First-principles data

[r²SCAN + spin-orbit coupling] NaORb (P4/nmm), p-type conduction: maximum S²σ/τ at room temperature = 17 ×10¹⁰ W/(m K² s), maximum S²σ/τ at 600 K = 30 ×10¹⁰ W/(m K² s), maximum S²σ/τ at 900 K = 31 ×10¹⁰ W/(m K² s)
[r2SCAN meta-GGA] Cu3Mo2O8(OH)2 (P-1): Cu RMS displacement per axis at 0 K = 0.044 Å, Mo RMS displacement per axis at 0 K = 0.037 Å, O RMS displacement per axis at 0 K = 0.064 Å, H RMS displacement per axis at 0 K = 0.134 Å
[r2SCAN meta-GGA] La3Y13O24 (C2): static relative permittivity = 13.8
[r2SCAN meta-GGA] YSnF7 (P21/c), at 600 K: κph ∥ a = 1.5 W/m·K, lattice thermal conductivity κl in the b direction = 1.5 W/m·K, lattice thermal conductivity κl in the c direction = 1.5 W/m·K